Q: What does HSE06 on r2SCAN geometries give for an In atom (bonded to 6 O; to 5 O without the defect; 2.71 Å from the defect) at interstitial H (charge -1; as a hydroxyl; nearest metals Zn at 2.6 Å, In at 2.7 Å, In at 2.7 Å, In at 2.8 Å and Zn at 3.0 Å) in In-Ga-Zn oxide (amorphous, 2:1:2 metal atomic ratio) (remark: such values missed their lab check, which had only other elements; a learned potential made the glass; metals trap two of the electrons, and in HSE06 such forms are almost never as stable as charge +1; includes a lasting rearrangement of the glass)?
A: The ¹¹⁵In NMR quadrupolar coupling parameter C_Q is -145 MHz.

Q: What does HSE06 on r2SCAN geometries give for an In atom (bonded to 6 O at 2.11 to 2.47 Å) in amorphous In-Ga-Zn oxide (In:Ga:Zn = 3:1:1) (defect-free, quenched sample 3) (remark: such values missed their lab check, which had only other elements; a learned potential made the glass)?
A: The ¹¹⁵In NMR quadrupolar coupling parameter C_Q is 340 MHz.

Q: What does LAK on r2SCAN geometries give for an In atom (bonded to 5 O; 3.51 Å from the defect) at interstitial H (charge -1; as H on metal; nearest metals Zn at 1.7 Å, Zn at 1.8 Å, Ga at 3.3 Å, In at 3.5 Å and In at 3.6 Å) in a-InGaZnO₄ (low density, 5.24 g/cc) (remark: such values missed their lab check, which had only other elements; a learned potential made the glass; usually not the lowest form at this charge; includes a lasting rearrangement of the glass)?
A: The ¹¹⁵In NMR quadrupolar coupling parameter C_Q is -196 MHz.

Task: estimate the HSE06 on r2SCAN geometries result for an In atom (bonded to 6 O at 2.09 to 2.36 Å) in amorphous In-Zn mixed oxide with a molar In-to-Zn ratio of 1:2 (non-defective cell, melt-quench realization 1) (remark: such values missed their lab check, which had only other elements; a learned potential made the glass).
Answer: ¹¹⁵In NMR quadrupolar coupling parameter C_Q 281 MHz

Q: What does r2SCAN give for an In atom (bonded to 6 O at 2.05 to 2.31 Å) in In-Ga-Zn oxide (amorphous, 2:2:1 metal atomic ratio) (non-defective cell, melt-quench realization 2) (remark: such values missed their lab check, which had only other elements; a learned potential made the glass)?
A: The ¹¹⁵In NMR quadrupolar coupling parameter C_Q is 184 MHz and the EFG asymmetry parameter η is 0.78.

Task: estimate the r2SCAN result for an In atom (with a share of the trapped electrons; neighbours O at 2.06, 2.09 and 2.24 Å; nearest metal Ga at 2.66 Å; 3.84 Å from the defect) at an O vacancy holding one H (charge -1; as H on metal; the missing O was bonded to 2 In and 1 Ga; nearest metals Ga at 1.7 Å, In at 2.1 Å, Zn at 2.7 Å, In at 3.4 Å and Zn at 3.5 Å) in In-Ga-Zn oxide (amorphous, 4:2:3 metal atomic ratio) (remark: such values missed their lab check, which had only other elements; a learned potential made the glass; it may ionize in a larger cell; metals trap two of the electrons, and in HSE06 such forms are almost never as stable as charge +1; includes a lasting rearrangement of the glass; the sign means little, as η is near 1).
Answer: ¹¹⁵In NMR quadrupolar coupling parameter C_Q -278 MHz and EFG asymmetry parameter η 0.93

Task: estimate the LAK on r2SCAN geometries result for an In atom (bonded to 6 O at 2.14 to 2.30 Å) in In-Ga-Zn oxide (amorphous, 5:1:6 metal atomic ratio) (non-defective cell, melt-quench realization 2) (remark: such values missed their lab check, which had only other elements; a learned potential made the glass).
Answer: ¹¹⁵In NMR quadrupolar coupling parameter C_Q 93 MHz

Q: What does r2SCAN give for an In atom (neighbours O at 2.06, 2.15, 2.20 and 2.23 Å; H at 1.93 Å; nearest metal Zn at 2.95 Å; 1.87 Å from the defect) at an O vacancy holding two H (charge +2; as one H on metal and a hydroxyl; the missing O was bonded to 3 In and 1 Zn; nearest metals In at 1.9 Å, In at 2.3 Å, Zn at 2.6 Å, In at 2.8 Å and In at 3.4 Å) in In-Ga-Zn oxide (amorphous, 10:1:1 metal atomic ratio) (remark: such values missed their lab check, which had only other elements; a learned potential made the glass)?
A: The ¹¹⁵In NMR quadrupolar coupling parameter C_Q is 286 MHz and the EFG asymmetry parameter η is 0.43.

Task: estimate the LAK on r2SCAN geometries result for an In atom (bonded to 6 O; 3.53 Å from the defect) (the lower in coupling of 2 such) at interstitial H (charge -1; as H on metal; nearest metals Ga at 1.6 Å, In at 1.8 Å, Ga at 3.3 Å, In at 3.3 Å and In at 3.5 Å) in amorphous In-Ga mixed oxide with a molar In-to-Ga ratio of 1:1 (remark: such values missed their lab check, which had only other elements; a learned potential made the glass; usually not the lowest form at this charge; includes a lasting rearrangement of the glass).
Answer: ¹¹⁵In NMR quadrupolar coupling parameter C_Q -316 MHz

Task: estimate the HSE06 on r2SCAN geometries result for an In atom (bonded to 6 O; 3.80 Å from the defect) at an O vacancy (charge +2; the missing O was bonded to 2 In and 1 Ga; nearest metals In at 2.2 Å, Ga at 2.9 Å, Zn at 3.2 Å, In at 3.4 Å and Ga at 3.8 Å) in In-Ga-Zn oxide (amorphous, 2:1:1 metal atomic ratio) (remark: such values missed their lab check, which had only other elements; a learned potential made the glass; the sign means little, as η is near 1).
Answer: ¹¹⁵In NMR quadrupolar coupling parameter C_Q 237 MHz

Q: What does r2SCAN give for an In atom (bonded to 6 O; 3.26 Å from the defect) at an O vacancy (charge +2; the missing O was bonded to 1 In and 2 Ga; nearest metals Ga at 2.1 Å, In at 2.4 Å, Ga at 2.6 Å, In at 3.3 Å and In at 3.3 Å) in amorphous In-Ga mixed oxide with a molar In-to-Ga ratio of 2:1 (remark: such values missed their lab check, which had only other elements; a learned potential made the glass)?
A: The ¹¹⁵In NMR quadrupolar coupling parameter C_Q is 224 MHz and the EFG asymmetry parameter η is 0.34.

Task: estimate the LAK on r2SCAN geometries result for an In atom (bonded to 6 O; 3.72 Å from the defect) at interstitial H (charge -1; as a hydroxyl; nearest metals In at 2.6 Å, In at 2.8 Å, Ga at 2.9 Å, Ga at 3.0 Å and Ga at 3.4 Å) in amorphous In-Ga mixed oxide with a molar In-to-Ga ratio of 1:2 (remark: such values missed their lab check, which had only other elements; a learned potential made the glass; metals trap two of the electrons, and in HSE06 such forms are almost never as stable as charge +1).
Answer: ¹¹⁵In NMR quadrupolar coupling parameter C_Q 272 MHz

Task: estimate the HSE06 on r2SCAN geometries result for an In atom (bonded to 6 O; to 7 O without the defect; 2.47 Å from the defect) at an O vacancy holding one H (charge +1; as H on metal; the missing O was bonded to 2 In, 1 Ga and 1 Zn; nearest metals Zn at 2.0 Å, In at 2.1 Å, Ga at 2.3 Å, In at 2.5 Å and Zn at 3.2 Å) in In-Ga-Zn oxide (amorphous, 3:1:2 metal atomic ratio) (remark: such values missed their lab check, which had only other elements; a learned potential made the glass).
Answer: ¹¹⁵In NMR quadrupolar coupling parameter C_Q 249 MHz

Task: estimate the LAK on r2SCAN geometries result for an In atom (bonded to 5 O at 2.08 to 2.23 Å) (the higher in coupling of 2 such) in non-crystalline In₂O₃ (non-defective cell, melt-quench realization 4) (remark: such values missed their lab check, which had only other elements; a learned potential made the glass).
Answer: ¹¹⁵In NMR quadrupolar coupling parameter C_Q 68 MHz

Q: What does r2SCAN give for an In atom (bonded to 6 O; 2.85 Å from the defect) at interstitial H (charge -1; as a hydroxyl; nearest metals Zn at 2.6 Å, Zn at 2.6 Å, Ga at 2.6 Å, Ga at 2.6 Å and In at 2.9 Å) in In-Ga-Zn oxide (amorphous, 1:1:2 metal atomic ratio) (remark: such values missed their lab check, which had only other elements; a learned potential made the glass; metals trap two of the electrons, and in HSE06 such forms are almost never as stable as charge +1; includes a lasting rearrangement of the glass; the sign means little, as η is near 1)?
A: The ¹¹⁵In NMR quadrupolar coupling parameter C_Q is 161 MHz and the EFG asymmetry parameter η is 1.

Q: What does r2SCAN give for an In atom (bonded to 5 O at 2.05 to 2.29 Å) in In-Ga-Zn oxide (amorphous, 1:2:1 metal atomic ratio) (non-defective cell, melt-quench realization 4) (remark: such values missed their lab check, which had only other elements; a learned potential made the glass)?
A: The ¹¹⁵In NMR quadrupolar coupling parameter C_Q is 119 MHz and the EFG asymmetry parameter η is 0.60.

Q: What does r2SCAN give for an In atom (bonded to 5 O at 2.01 to 2.31 Å) in amorphous In-Zn mixed oxide with a molar In-to-Zn ratio of 2:1 (non-defective cell, melt-quench realization 1) (remark: such values missed their lab check, which had only other elements; a learned potential made the glass)?
A: The ¹¹⁵In NMR quadrupolar coupling parameter C_Q is -253 MHz and the EFG asymmetry parameter η is 0.35.

Task: estimate the LAK on r2SCAN geometries result for an In atom (with a share of the trapped electrons; neighbours O at 2.10, 2.14 and 2.19 Å; nearest metal Ga at 2.64 Å; 2.02 Å from the defect) at an O vacancy (charge 0; the missing O was bonded to 1 In and 2 Ga; nearest metals Ga at 2.0 Å, In at 2.0 Å, Ga at 2.7 Å, Ga at 3.2 Å and In at 3.5 Å) in amorphous In-Ga mixed oxide with a molar In-to-Ga ratio of 3:1 (remark: such values missed their lab check, which had only other elements; a learned potential made the glass).
Answer: ¹¹⁵In NMR quadrupolar coupling parameter C_Q -402 MHz and EFG asymmetry parameter η 0.20

Task: estimate the HSE06 on r2SCAN geometries result for an In atom (bonded to 6 O; 3.81 Å from the defect) at an O vacancy holding one H (charge -1; as H on metal; the missing O was bonded to 3 In and 1 Zn; nearest metals In at 1.7 Å, Zn at 2.1 Å, In at 2.5 Å, In at 2.6 Å and In at 3.4 Å) in amorphous In-Ga-Zn oxide (In:Ga:Zn = 5:1:3) (remark: such values missed their lab check, which had only other elements; a learned potential made the glass; it may ionize in a larger cell; metals trap two of the electrons, and in HSE06 such forms are almost never as stable as charge +1).
Answer: ¹¹⁵In NMR quadrupolar coupling parameter C_Q -111 MHz

Task: estimate the HSE06 on r2SCAN geometries result for an In atom (bonded to 6 O; 2.42 Å from the defect) at an O vacancy holding two H (charge 0; as two H on metals; the missing O was bonded to 2 In, 1 Ga and 1 Zn; nearest metals In at 1.8 Å, Ga at 2.1 Å, Zn at 2.4 Å, In at 2.4 Å and In at 3.4 Å) in In-Ga-Zn oxide (amorphous, 2:3:1 metal atomic ratio) (remark: such values missed their lab check, which had only other elements; a learned potential made the glass).
Answer: ¹¹⁵In NMR quadrupolar coupling parameter C_Q -302 MHz